Computed values

DFT-r2SCAN run on Ga2TaSbO8 in Imm2 finished: formation enthalpy = -2.21 eV per atom
r2SCAN+rVV10 run on Li2BiSbSe4 in R-3m, #166 finished: formation enthalpy = -0.77 eV per atom